DFT results

With LDA, we obtain for a substitutional tellurium impurity at the copper site in AgCu$_{2}$PS$_{4}$ (Pmn2$_{1}$) (1 in 8) (remark: doubtful: the moment doesn't fit the electron count, so bands are partly filled on this k-mesh) a theoretical widest DOS gap near the Fermi level E$_{F}$ of 0.800 eV and a theoretical occupied-unoccupied gap of 0.000 eV. With PET-OMat-S+D3(BJ) (machine-learned potential), we obtain for a neutral barium monovacancy (6-fold site) in Ba$_{2}$Ta$_{2}$O$_{7}$ (Cmcm) (44-atom cell, from the pure elements) an E$_{form}$ of 9.4 eV.